First-principles data

1. rhombohedral NaYMgSe3 (space group R3m): HSE06 calculated lowest direct bandgap 3.55 eV
2. rhombohedral MnCO3 (space group R32): r²SCAN+U net spin moment 0.00 μB per atom
3. orthorhombic Cs3SrCa2Bi3 (space group Pmmn): PBE volume 48.1 Å^3/atom
4. monoclinic BeAl2TiO6 (space group P21): r2SCAN bulk modulus B 214 GPa
5. Na5VO4F2 (space group P21): r2SCAN volume 14.3 Å^3/atom
6. tetragonal NiF3 (space group I41/a): r²SCAN+U largest local moment 0.99 μB, net magnetization 0.19 T
7. rhombohedral Mn2IBrCl2 (space group R3m): r²SCAN+rVV10 volume 26.2 Å^3/atom
8. tetragonal USeS (space group P4/nmm): r2SCAN (remark: the crystal is unstable) energy released on reaction with ice 0.53 eV per molecule
9. orthorhombic BaMn2O3 (space group Immm): G0W0@HSE06 minimum spin-conserving direct band gap (HSE06+G0W0) 3.57 eV, exchange splitting of the conduction band minimum from G0W0 on top of HSE06 0.00 eV, HSE06+G0W0 band gap 3.27 eV, energy separation between spin-up and spin-down valence band maxima from one-shot GW on HSE06 0.00 eV
10. Np3Rh4Ge4 (space group Immm): r2SCAN formation energy per atom -0.79 eV atom⁻¹
11. monoclinic Cs4Pu3O12 (space group C2/m): PET-OMat, harmonic, on a structure that the potential relaxed and DFT didn't MLIP-predicted lowest ω_opt(Γ) (< 0 if imaginary) 29 1/cm, ω_max(Γ) (MLIP, no LO-TO splitting) 770 1/cm, lowest vibrational wavenumber among modes that double the unit cell (machine-learned force field, negative when imaginary) -153 1/cm, most negative phonon frequency (MLIP, 0 if no imaginary modes) -153 1/cm, maximum phonon frequency (machine-learning potential) 808 1/cm
12. hexagonal CsLu3F10 (space group P-6m2): r2SCAN volume 16.9 Å^3/atom
13. tetragonal Sr2CrGeO6 (space group P4/mmm): r²SCAN+U calculated density 5.93 g/cm3, formation energy ΔEcp relative to the most competing phases 67 meV per atom
14. tetragonal LiTaOCl4 (space group I-4): r²SCAN+rVV10 calculated density 3.96 g/cm3, formation energy ΔEcp relative to the most competing phases 40 meV per atom, energy of cohesion 4.64 eV atom⁻¹
15. hexagonal ReMn2 (space group P63/mmc): PBE calculated density 13.72 g/cm3, energy of cohesion 5.34 eV atom⁻¹, electronic DOS g(EF) 0.57 per eV per atom
16. orthorhombic NaAgI2 (space group Cmmm): DD-RSH-CAM with spin-orbit coupling calculated bandgap energy 3.30 eV